Calculated properties

Pd3PtS4 (Fmmm) / DFT (r2SCAN) / volume 18.8 Å³ per atom